AuGa (I4/mcm) by r²SCAN -> partial DOS of Au 5d states at E$_F$ per eV and Au atom 0.043, partial DOS of Ga 4s states at E$_F$ per eV and Ga atom 0.033, partial DOS of Ga 4p states at E$_F$ per eV and Ga atom 0.26
Pd$_2$AuF$_8$ (C2/m) by r²SCAN -> B/G 2.65, speed of sound (longitudinal) 3.27 km/s, v$_t$ 1.64 km/s, average sound velocity 1.84 km/s, Debye temperature (Θ$_D$) 225 K, κ$_{ph}$,min 0.62 W m-1 K-1
BaBiAs (P21/m) by r2SCAN+rVV10 -> atomic volume 33.7 Å³ per atom
NbNiRh (Amm2) by r²SCAN -> electron occupation of the 4d subshell per niobium atom 4.2, E$_F$-referenced center of mass of the occupied Nb 4d partial DOS -3.00 eV, electron occupation of the 3d subshell per nickel atom 8.8, E$_F$-referenced center of mass of the occupied Ni 3d partial DOS -1.96 eV, electron occupation of the 4d subshell per rhodium atom 8.3, E$_F$-referenced center of mass of the occupied Rh 4d partial DOS -3.21 eV
RhGaAl$_4$ (I4$_1$/amd) by r²SCAN -> absorption cross section per particle volume (C$_{abs}$/V) for a small sphere immersed in water, 400 to 700 nm 15 μm²/μm³, absorption cross section per particle volume (C$_{abs}$/V) for a small sphere immersed in water, 700 to 1350 nm 6.6 μm²/μm³
SrCaBiCmO$_6$ (P$\bar{1}$) by HSE -> calculated energy band gap 2.58 eV
KAg$_2$ReBr$_8$ (P$\bar{1}$) by r2SCAN+rVV10 -> net spin moment 0.00 μ_B/atom
CsTl$_2$Bi (Pmmn) by HSE -> calculated energy band gap 0.00 eV
Hf$_3$Co$_2$NiGa$_3$ (P$\bar{6}$2m) by r²SCAN -> bulk modulus B$_0$ 160 GPa
Y2IrPd3Ga4 (P-4m2) by r²SCAN -> formation enthalpy -0.83 eV atom⁻¹
LaAuBi$_2$ (P4/nmm) by r2SCAN+rVV10 -> calculated E$_g$ (with SOC) 0.00 eV
HgCdF$_2$ (R$\bar{3}$m) by HSE -> calculated E$_g$ (with SOC) 0.00 eV
ScNb$_4$S$_8$ (P6$_3$/mmc) by r²SCAN -> Sc-site V$_{zz}$ -3.35 ×10²¹ V/m², Sc quadrupolar asymmetry parameter η$_Q$ 0.00, Sc quadrupolar coupling constant C$_Q$ (absolute value) 17.8 MHz, highest nuclear quadrupole resonance frequency of scandium 3.82 MHz
MoNi$_9$Ga$_2$ (P4/mmm) by r²SCAN -> absorption cross section per particle volume (C$_{abs}$/V) for a small sphere immersed in water, 400 to 700 nm 12 μm²/μm³, absorption cross section per particle volume (C$_{abs}$/V) for a small sphere immersed in water, 700 to 1350 nm 2.5 μm²/μm³
TaNi$_7$P$_2$ (I4/mmm) by r²SCAN -> formation enthalpy -0.43 eV atom⁻¹
K$_2$Cu$_2$NpSe$_4$ (C2/m) by r2SCAN+rVV10 -> mean atoms-in-molecules (AIM) basin volume for K 21.1 Å^3, mean atoms-in-molecules (AIM) basin volume for Cu 14.1 Å^3, mean atoms-in-molecules (AIM) basin volume for Np 19.9 Å^3, mean atoms-in-molecules (AIM) basin volume for Se 32.4 Å^3